compound & space group & system & observed & method & remark & surface energy [J/m2] \\
\hline
Ag$_3$GeO$_4$ & C2 & (110)-oriented surface & - & r²SCAN & perhaps lowered by a distortion & 0.52 \\
Pd$_3$PtAl$_3$Si & R3 & (21-31)-oriented surface & - & r²SCAN & - & 1.43 \\
SrMgO$_2$ & Pnma & (302)-oriented surface & - & r²SCAN & - & 1.16 \\
PbO$_2$ & Pnma & (201)-oriented surface & - & r²SCAN & - & 0.62 \\
Y$_2$Si & Pnma & (101)-oriented surface & - & r²SCAN & - & 1.12 \\
Pd$_5$BiAs & R-3 & (11-20)-oriented surface & - & r²SCAN & - & 1.02 \\
Hf$_3$NbO & Pm-3m & (111)-oriented surface & - & r²SCAN & - & 2.00 \\
K3As2Te4 & C2/c & (100) surface & - & r²SCAN & - & 0.16 \\
Y4RhAg & F-43m & (331) surface & - & r²SCAN+rVV10 & - & 1.31 \\
Mg$_4$Al & C2/m & (001)-oriented surface & - & r²SCAN+rVV10 & - & 0.68 \\
Sc$_4$ZrN$_5$ & I4/m & (310)-oriented surface & - & r²SCAN & - & 1.44 \\
KBePO4 & Pna21 & (010) surface & - & r²SCAN & - & 0.64 \\
LiLuF4 & I41/a & (213) surface & - & r²SCAN & - & 0.70 \\
Mg$_4$HgCd$_{11}$Te$_{16}$ & I-42m & (213)-oriented surface & - & r²SCAN & - & 0.42 \\
Nd3Ir & Pnma & (021) surface & - & r²SCAN & - & 0.95 \\
NiZr2S4 & C2/m & (20-1) surface & - & r²SCAN & - & 0.42 \\
InGa$_2$N$_3$ & Cmc2$_1$ & (310)-oriented surface & - & r²SCAN+rVV10 & - & 1.91 \\
In$_{31}$WTe$_{16}$S$_{32}$ & Cm & (110)-oriented surface & - & r²SCAN+rVV10 & - & 0.46 \\
Al$_2$SiTe & I-42d & (110)-oriented surface & - & r²SCAN & - & 0.73 \\
LaNi$_2$SbAs & P4/nmm & (102)-oriented surface, spin-unpolarized & - & r²SCAN & - & 1.04 \\
Ti$_3$ON & R3c & (01-12)-oriented surface & - & LDA & - & 2.40 \\
NaGaP & C2/m & (201)-oriented surface & - & r²SCAN+rVV10 & - & 0.54 \\
ThAg$_2$Cd & Fm-3m & (110)-oriented surface & - & r²SCAN & - & 1.17 \\
BaY$_2$ZnO$_5$ & Pnma & (100)-oriented surface & - & r²SCAN & - & 1.19 \\
Ba2Ti3O8 & C2/m & (021) surface & - & r²SCAN & - & 0.55 \\
Cs$_3$YTe$_3$ & C2/m & (110)-oriented surface & - & r²SCAN & - & 0.17 \\
Sb$_{14}$Te$_{13}$S$_8$ & R-3 & (0001)-oriented surface & - & r²SCAN+rVV10 & - & 0.15 \\
Ti8C2N3 & C2/m & (221) surface & - & r²SCAN & - & 1.93 \\
anatase (TiO$_2$) & - & (100)-oriented surface & TiO2 (anatase, I41/amd): mean surface energy 0.74 J/m² (anhydrous surface) & r²SCAN & - & 0.77 \\
AgCd$_2$AlSe$_4$ & I-42m & (101)-oriented surface & - & r²SCAN & may be polar & 0.55 \\
Th3GeO8 & I-42m & (102) surface & - & r²SCAN & - & 1.17 \\
K$_2$AuHg & P2$_1$/m & (111)-oriented surface & - & r²SCAN & - & 0.26 \\